* bare Pt(111), ordered monolayer of the carboxylic acid C12H24O3 (R-COOH → RCOO* + ½ H2, R = 11-hydroxyundecyl), 3.75 molecules per nm², 1 per cell: rev-vdW-DF2 (remark: not checked against measurements) reaction energy per molecule relative to the uncoated surface and gas-phase molecules (negative = favorable) -1.15 eV, monolayer formation energy per unit area from the uncoated surface and the gas (negative if favourable) -4.3 eV/nm², work function Φ of the uncoated substrate 5.99 eV